transition-state theory on HSE06-D3(BJ)//r2SCAN+rVV10 run on OH-terminated amorphous Al2O3 (7.2 OH nm⁻²), MoO2Cl2 adsorbed on a full inhibitor layer of benzenethiol (bound by PhSH + OH* → C6H5S* + H2O; 2.7 per nm²), 1.11 nm² supercell, gas pressure 10 Pa (remark: not checked against measurements; one patch of a glass that a learned potential made; the slab has a lower form; with estimated vibrations) finished: log₁₀ of the equilibrium fractional surface coverage of the undissociated molecule at 400 °C, reactions excluded = -3.5
LAK on r2SCAN geometries run on a-InGaZnO4 (cooling rate 3 K/ps), O atom (bonded to 2 In and 1 Ga; 3.09 Å from the defect) at an O vacancy holding one H (charge +1; as H on metal; the missing O was bonded to 3 Ga; nearest metals Ga at 1.6 Å, Ga at 2.1 Å, Ga at 2.7 Å, Ga at 2.8 Å and In at 3.3 Å) (remark: such values missed their lab check; a learned potential made the glass; includes a lasting rearrangement of the glass) finished: ¹⁷O C_Q = -5.35 MHz